DFT results

clean GaN(101̄0), surface N atom (bonded to 3 Ga, and to C of the adsorbate; level with the adsorbate-free surface's top heavy atom) beside intact adsorbed RuCp2, 1.01 nm⁻² coverage | r2SCAN on r2SCAN+rVV10 geometries (remark: partly dissociated, with a bond stretched by over 18%) | N Bader charge (ground state) -1.42 e | N Bader charge (core-hole state, incl. hole charge) -1.27 e